Simulation summary

| Crystal | Space group | System | Method | Remark | A_iso(¹⁷⁷Hf) [MHz] | Axial part (A∥ − A_iso)/2 of the ¹⁷⁷Hf hyperfine tensor [MHz] |
|---|---|---|---|---|---|---|
| monoclinic HfO2 | - | La_Hf–Vac_O, charge -2, spin 1/2, on the O site with 3 Hf at a mean 2.08 Å, about C1 symmetry, nucleus: Hf with 7 O at 2.10 to 2.24 Å, 3.27 Å from the atom with the most spin | hybrid DFT (HSE06) | hardly checked against measurements for such a metal; the orbital term is left out, and may be large; the isotropic part lacks core polarization | -13.1 | 4.49 |
| HfZrO4 | Pc | Ga on Hf's site, polar orthorhombic phase, Hf and Zr in alternate (001) planes, charge 0, spin 1/2, about C1 symmetry, nucleus: Hf with 7 O at 2.03 to 2.28 Å, 4.7 Å from the atom with the most spin | DD-PBE0 on HSE06 geometries | a lower, rearranged state exists; the isotropic part lacks core polarization | 2.58 | 0.92 |